Calculated properties

| Crystal | Space group | Case | Theory | Remark | Result |
|---|---|---|---|---|---|
| zinc-blende CdTe | - | Re_{Cd}, total magnetic moment 1 μB for q = +2 and 0 μB for q = +1 | HSE06 | such values missed their lab check | Franck–Condon relaxation energy in charge state +2 after a vertical transition from charge state +1 0.17 eV; mean number of phonons emitted (Huang–Rhys factor) on relaxing in charge state +2 from the charge +1 geometry 14; effective harmonic phonon energy of the q = +2 potential energy curve in the +2/+1 configuration coordinate diagram 11 meV; Franck–Condon relaxation energy in charge state +1 after a vertical transition from charge state +2 0.19 eV; mean number of phonons emitted (Huang–Rhys factor) on relaxing in charge state +1 from the charge +2 geometry 14; effective harmonic phonon energy of the q = +1 potential energy curve in the +2/+1 configuration coordinate diagram 13 meV |
| diamond cubic Si | Fd-3m | In on Si's site next to Sn on Si's site, net spin 1 μB at charge 0 and 0 μB at charge -1 | DD-r²SCAN | the pair isn't bound at some charges; such values missed their lab check | Franck–Condon relaxation energy in charge state 0 after a vertical transition from charge state -1 0.12 eV; mean number of phonons emitted (Huang–Rhys factor) on relaxing in charge state 0 from the charge -1 geometry 5.5; effective harmonic phonon energy of the q = 0 potential energy curve in the 0/-1 configuration coordinate diagram 22 meV; Franck–Condon relaxation energy in charge state -1 after a vertical transition from charge state 0 0.14 eV; mean number of phonons emitted (Huang–Rhys factor) on relaxing in charge state -1 from the charge 0 geometry 5.7; effective harmonic phonon energy of the q = -1 potential energy curve in the 0/-1 configuration coordinate diagram 25 meV |
| cubic Y2O3 | - | H_{i}, total magnetic moment 0 μB for q = +1 and 1 μB for q = 0 | HSE06 | one charge is never the lowest (negative U); such values missed their lab check | Franck–Condon relaxation energy in charge state +1 after a vertical transition from charge state 0 1.36 eV; mean number of phonons emitted (Huang–Rhys factor) on relaxing in charge state +1 from the charge 0 geometry 36; effective harmonic phonon energy of the q = +1 potential energy curve in the +1/0 configuration coordinate diagram 33 meV; effective harmonic phonon energy of the q = 0 potential energy curve in the +1/0 configuration coordinate diagram 33 meV |
| hexagonal GeO2 | - | Al_{Ge}, spin magnetic moments of 2 and 1 μB in charge states +1 and 0, respectively, metastable in charge state 0 | HISS | such values missed their lab check | Franck–Condon relaxation energy in charge state +1 after a vertical transition from charge state 0 1.32 eV; mean number of phonons emitted (Huang–Rhys factor) on relaxing in charge state +1 from the charge 0 geometry 35; effective harmonic phonon energy of the q = +1 potential energy curve in the +1/0 configuration coordinate diagram 32 meV; Franck–Condon relaxation energy in charge state 0 after a vertical transition from charge state +1 1.68 eV; mean number of phonons emitted (Huang–Rhys factor) on relaxing in charge state 0 from the charge +1 geometry 37; effective harmonic phonon energy of the q = 0 potential energy curve in the +1/0 configuration coordinate diagram 41 meV |
| InGaZnO4 | P2/m | N on O's site next to Zn on Ga's site, with its cations ordered, on the O site with 2 Ga + 2 Zn neighbours at a mean 1.99 Å, net spin 2 μB at charge 0 and 1 μB at charge -1, in a metastable form at charge -1 | DD-r²SCAN | one charge is never the lowest (negative U); the pair isn't bound at some charges; such values missed their lab check | Franck–Condon relaxation energy in charge state 0 after a vertical transition from charge state -1 0.83 eV; mean number of phonons emitted (Huang–Rhys factor) on relaxing in charge state 0 from the charge -1 geometry 23; effective harmonic phonon energy of the q = 0 potential energy curve in the 0/-1 configuration coordinate diagram 30 meV; Franck–Condon relaxation energy in charge state -1 after a vertical transition from charge state 0 0.97 eV; mean number of phonons emitted (Huang–Rhys factor) on relaxing in charge state -1 from the charge 0 geometry 24; effective harmonic phonon energy of the q = -1 potential energy curve in the 0/-1 configuration coordinate diagram 34 meV |
| bixbyite In2O3 | Ia-3 | Zn on In's site next to a vacancy of In, on the In site with 6 O neighbours at a mean 2.18 Å and the In site with 6 O neighbours at a mean 2.19 Å, net spin 4 μB at charge +2 and 3 μB at charge +1 | r²SCAN | the same atoms are lower as another defect; the spin is unsure; one charge would lose its carrier to a band; from an extrapolated curve; such values missed their lab check | Franck–Condon relaxation energy in charge state +2 after a vertical transition from charge state +1 0.31 eV; mean number of phonons emitted (Huang–Rhys factor) on relaxing in charge state +2 from the charge +1 geometry 7.7 |
| alpha-Al2O3 | #167 | (H_{i}–F_{O}) defect complex, total magnetic moment 1 μB for q = +1 and 0 μB for q = 0 | HSE06 | one charge is never the lowest (negative U); such values missed their lab check | Franck–Condon relaxation energy in charge state +1 after a vertical transition from charge state 0 3.02 eV; Franck–Condon relaxation energy in charge state 0 after a vertical transition from charge state +1 2.68 eV |
| hexagonal GaN | - | (V_{Ga}–Be_{Ga}) defect complex, spin magnetic moments of 1 and 0 μB in charge states +1 and 0, respectively, metastable in charge state 0 | HISS | the same atoms are lower as another defect; such values missed their lab check | Franck–Condon relaxation energy in charge state +1 after a vertical transition from charge state 0 0.78 eV; mean number of phonons emitted (Huang–Rhys factor) on relaxing in charge state +1 from the charge 0 geometry 16; effective harmonic phonon energy of the q = +1 potential energy curve in the +1/0 configuration coordinate diagram 44 meV; Franck–Condon relaxation energy in charge state 0 after a vertical transition from charge state +1 0.78 eV; mean number of phonons emitted (Huang–Rhys factor) on relaxing in charge state 0 from the charge +1 geometry 15; effective harmonic phonon energy of the q = 0 potential energy curve in the +1/0 configuration coordinate diagram 46 meV |
| h-BN | #194 | N_{B}, total magnetic moment 0 μB for q = +2 and 1 μB for q = +1 | HSE06 | such values missed their lab check | Franck–Condon relaxation energy in charge state +2 after a vertical transition from charge state +1 0.45 eV; mean number of phonons emitted (Huang–Rhys factor) on relaxing in charge state +2 from the charge +1 geometry 3.5; effective harmonic phonon energy of the q = +2 potential energy curve in the +2/+1 configuration coordinate diagram 117 meV; Franck–Condon relaxation energy in charge state +1 after a vertical transition from charge state +2 0.49 eV; mean number of phonons emitted (Huang–Rhys factor) on relaxing in charge state +1 from the charge +2 geometry 3.7; effective harmonic phonon energy of the q = +1 potential energy curve in the +2/+1 configuration coordinate diagram 121 meV |
| cubic BAs | - | H_{i}, total magnetic moment 0 μB for q = +1 and 1 μB for q = 0 | DD-r²SCAN | such values missed their lab check | Franck–Condon relaxation energy in charge state +1 after a vertical transition from charge state 0 0.20 eV; mean number of phonons emitted (Huang–Rhys factor) on relaxing in charge state +1 from the charge 0 geometry 6.8; effective harmonic phonon energy of the q = +1 potential energy curve in the +1/0 configuration coordinate diagram 29 meV; Franck–Condon relaxation energy in charge state 0 after a vertical transition from charge state +1 0.26 eV; mean number of phonons emitted (Huang–Rhys factor) on relaxing in charge state 0 from the charge +1 geometry 8.3; effective harmonic phonon energy of the q = 0 potential energy curve in the +1/0 configuration coordinate diagram 31 meV |
| wurtzite AlN | P63mc | Zn on Al's site next to interstitial H, net spin 1 μB at charge -1 and 0 μB at charge -2 | HSE06 | one charge is never the lowest (negative U); the pair isn't bound at some charges; such values missed their lab check | Franck–Condon relaxation energy in charge state -1 after a vertical transition from charge state -2 1.23 eV; mean number of phonons emitted (Huang–Rhys factor) on relaxing in charge state -1 from the charge -2 geometry 18; effective harmonic phonon energy of the q = -1 potential energy curve in the -1/-2 configuration coordinate diagram 62 meV; Franck–Condon relaxation energy in charge state -2 after a vertical transition from charge state -1 1.54 eV; mean number of phonons emitted (Huang–Rhys factor) on relaxing in charge state -2 from the charge -1 geometry 20; effective harmonic phonon energy of the q = -2 potential energy curve in the -1/-2 configuration coordinate diagram 73 meV |
| rutile (TiO2) | - | Mn_{Ti}, total magnetic moment 4 μB for q = +1 and 3 μB for q = 0 | DD-r²SCAN | the same atoms are lower as another defect; depends on the cell's size; from an extrapolated curve; such values missed their lab check | Franck–Condon relaxation energy in charge state +1 after a vertical transition from charge state 0 0.98 eV; mean number of phonons emitted (Huang–Rhys factor) on relaxing in charge state +1 from the charge 0 geometry 32 |
| HfZrO4 | Pc | W on Hf's site next to interstitial H, net spin 1 μB at charge -2 and 0 μB at charge -3, in a metastable form at charge -3 | HISS | such values missed their lab check | Franck–Condon relaxation energy in charge state -2 after a vertical transition from charge state -3 0.87 eV; mean number of phonons emitted (Huang–Rhys factor) on relaxing in charge state -2 from the charge -3 geometry 24; effective harmonic phonon energy of the q = -2 potential energy curve in the -2/-3 configuration coordinate diagram 28 meV; Franck–Condon relaxation energy in charge state -3 after a vertical transition from charge state -2 0.79 eV; mean number of phonons emitted (Huang–Rhys factor) on relaxing in charge state -3 from the charge -2 geometry 22; effective harmonic phonon energy of the q = -3 potential energy curve in the -2/-3 configuration coordinate diagram 27 meV |
| C | #227 | Ir_{C}, total magnetic moment 1 μB for q = 0 and 0 μB for q = -1 | HSE06 | such values missed their lab check | Franck–Condon relaxation energy in charge state 0 after a vertical transition from charge state -1 0.23 eV; mean number of phonons emitted (Huang–Rhys factor) on relaxing in charge state 0 from the charge -1 geometry 9.1; effective harmonic phonon energy of the q = 0 potential energy curve in the 0/-1 configuration coordinate diagram 25 meV; Franck–Condon relaxation energy in charge state -1 after a vertical transition from charge state 0 0.26 eV; mean number of phonons emitted (Huang–Rhys factor) on relaxing in charge state -1 from the charge 0 geometry 9.5; effective harmonic phonon energy of the q = -1 potential energy curve in the 0/-1 configuration coordinate diagram 28 meV |
| beta-Si3N4 | #176 | (H_{i}–C_{N}) defect complex, at the N site with 3 Si neighbors (average distance 1.74 Å), spin moment 1 μB in the -1 charge state and 0 μB in the -2 charge state, with the -1 charge state in a metastable structure | HSE06 | one charge is never the lowest (negative U); the pair isn't bound at some charges; such values missed their lab check | Franck–Condon relaxation energy in charge state -1 after a vertical transition from charge state -2 1.53 eV; Franck–Condon relaxation energy in charge state -2 after a vertical transition from charge state -1 3.16 eV |
| baddeleyite (ZrO2) | - | Tc_{Zr}, total magnetic moment 0 μB for q = +3 and 1 μB for q = +2 | HISS | such values missed their lab check | Franck–Condon relaxation energy in charge state +3 after a vertical transition from charge state +2 0.95 eV; mean number of phonons emitted (Huang–Rhys factor) on relaxing in charge state +3 from the charge +2 geometry 20; effective harmonic phonon energy of the q = +3 potential energy curve in the +3/+2 configuration coordinate diagram 39 meV; Franck–Condon relaxation energy in charge state +2 after a vertical transition from charge state +3 1.04 eV; mean number of phonons emitted (Huang–Rhys factor) on relaxing in charge state +2 from the charge +3 geometry 23; effective harmonic phonon energy of the q = +2 potential energy curve in the +3/+2 configuration coordinate diagram 38 meV |
| zinc-blende ZnS | F-43m | Cr on Zn's site, net spin 4 μB at charge 0 and 5 μB at charge -1 | r²SCAN | such values missed their lab check | Franck–Condon relaxation energy in charge state 0 after a vertical transition from charge state -1 0.25 eV; mean number of phonons emitted (Huang–Rhys factor) on relaxing in charge state 0 from the charge -1 geometry 12; effective harmonic phonon energy of the q = 0 potential energy curve in the 0/-1 configuration coordinate diagram 17 meV; Franck–Condon relaxation energy in charge state -1 after a vertical transition from charge state 0 0.27 eV; mean number of phonons emitted (Huang–Rhys factor) on relaxing in charge state -1 from the charge 0 geometry 12; effective harmonic phonon energy of the q = -1 potential energy curve in the 0/-1 configuration coordinate diagram 18 meV |
| baddeleyite-type HfO2 | - | (V_{O}–Ca_{Hf}) defect complex, at the O site with 3 Hf neighbors (average distance 2.08 Å), spin moment 0 μB in the 0 charge state and 1 μB in the -1 charge state, with the -1 charge state in a metastable structure | HISS | such values missed their lab check | Franck–Condon relaxation energy in charge state 0 after a vertical transition from charge state -1 1.43 eV; mean number of phonons emitted (Huang–Rhys factor) on relaxing in charge state 0 from the charge -1 geometry 45; effective harmonic phonon energy of the q = 0 potential energy curve in the 0/-1 configuration coordinate diagram 28 meV; Franck–Condon relaxation energy in charge state -1 after a vertical transition from charge state 0 1.45 eV; mean number of phonons emitted (Huang–Rhys factor) on relaxing in charge state -1 from the charge 0 geometry 43; effective harmonic phonon energy of the q = -1 potential energy curve in the 0/-1 configuration coordinate diagram 29 meV |
| 4H-SiC | P63mc | Al on C's site, on the hexagonal site of C, net spin 1 μB at charge 0 and 0 μB at charge -1, in a metastable form at charge -1 | HISS | the same atoms are lower as another defect; such values missed their lab check | Franck–Condon relaxation energy in charge state 0 after a vertical transition from charge state -1 0.41 eV; mean number of phonons emitted (Huang–Rhys factor) on relaxing in charge state 0 from the charge -1 geometry 5.7; effective harmonic phonon energy of the q = 0 potential energy curve in the 0/-1 configuration coordinate diagram 63 meV; Franck–Condon relaxation energy in charge state -1 after a vertical transition from charge state 0 0.42 eV; mean number of phonons emitted (Huang–Rhys factor) on relaxing in charge state -1 from the charge 0 geometry 5.7; effective harmonic phonon energy of the q = -1 potential energy curve in the 0/-1 configuration coordinate diagram 67 meV |
| wurtzite ZnO | - | Pb_{Zn}, total magnetic moment 0 μB for q = +2 and 1 μB for q = +1 | r²SCAN | such values missed their lab check | Franck–Condon relaxation energy in charge state +2 after a vertical transition from charge state +1 0.65 eV; mean number of phonons emitted (Huang–Rhys factor) on relaxing in charge state +2 from the charge +1 geometry 15; effective harmonic phonon energy of the q = +2 potential energy curve in the +2/+1 configuration coordinate diagram 38 meV; Franck–Condon relaxation energy in charge state +1 after a vertical transition from charge state +2 0.69 eV; mean number of phonons emitted (Huang–Rhys factor) on relaxing in charge state +1 from the charge +2 geometry 17; effective harmonic phonon energy of the q = +1 potential energy curve in the +2/+1 configuration coordinate diagram 35 meV |
| sinoite (Si2N2O) | - | Sc_{Si}, total magnetic moment 1 μB for q = 0 and 0 μB for q = -1 | HSE06 | from an extrapolated curve; such values missed their lab check | Franck–Condon relaxation energy in charge state 0 after a vertical transition from charge state -1 0.79 eV; mean number of phonons emitted (Huang–Rhys factor) on relaxing in charge state 0 from the charge -1 geometry 17 |
| B1 MgO | - | Pd_{Mg}, total magnetic moment 0 μB for q = +2 and 1 μB for q = +1 | r²SCAN | such values missed their lab check | Franck–Condon relaxation energy in charge state +2 after a vertical transition from charge state +1 1.24 eV; mean number of phonons emitted (Huang–Rhys factor) on relaxing in charge state +2 from the charge +1 geometry 17; effective harmonic phonon energy of the q = +2 potential energy curve in the +2/+1 configuration coordinate diagram 65 meV; Franck–Condon relaxation energy in charge state +1 after a vertical transition from charge state +2 1.40 eV; mean number of phonons emitted (Huang–Rhys factor) on relaxing in charge state +1 from the charge +2 geometry 20; effective harmonic phonon energy of the q = +1 potential energy curve in the +2/+1 configuration coordinate diagram 65 meV |
| hexagonal La2O3 | P-3m1 | N on O's site, net spin 1 μB at charge +2 and 0 μB at charge +1 | DD-r²SCAN | one charge is never the lowest (negative U); such values missed their lab check | Franck–Condon relaxation energy in charge state +2 after a vertical transition from charge state +1 1.32 eV; mean number of phonons emitted (Huang–Rhys factor) on relaxing in charge state +2 from the charge +1 geometry 42; effective harmonic phonon energy of the q = +2 potential energy curve in the +2/+1 configuration coordinate diagram 27 meV; Franck–Condon relaxation energy in charge state +1 after a vertical transition from charge state +2 1.28 eV; mean number of phonons emitted (Huang–Rhys factor) on relaxing in charge state +1 from the charge +2 geometry 44; effective harmonic phonon energy of the q = +1 potential energy curve in the +2/+1 configuration coordinate diagram 25 meV |
| tetragonal SrTiO3 | I4/mcm | Cu on Ti's site, net spin 1 μB at charge +2 and 0 μB at charge +1 | HSE06 | a lower electronic state was found; depends on the cell's size; may include a distortion of the host itself; from an extrapolated curve; such values missed their lab check | Franck–Condon relaxation energy in charge state +2 after a vertical transition from charge state +1 1.08 eV; mean number of phonons emitted (Huang–Rhys factor) on relaxing in charge state +2 from the charge +1 geometry 28 |